compound; system; functional; remark; E_ads − E_ads(clean surface), positive if weaker [eV]
SiH2CH3 adsorbate on Ni/Si-terminated NiSi(111) with a preadsorbed dmap density of 1.9 nm⁻²; 1.54 nm² cell, dmap: 1-dimethylamino-2-propoxide; rev-vdW-DF2; "this method missed its lab check on clean surfaces; the layer has a lower arrangement that the search missed; the clean surface's cell may differ in width"; 0.09